Calculated properties

[HSE06-D3//r2SCAN+rVV10] BCl₃/GaN(101̄0), clean surface, not dissociated, surface concentration 1.01E14 cm-2 (remark: not checked against measurements; at best metastable, as a reacted form is lower in r2SCAN+rVV10): adsorption energy, defined as E(adsorbate/surface) − E(surface) − E(free adsorbate) = -0.73 eV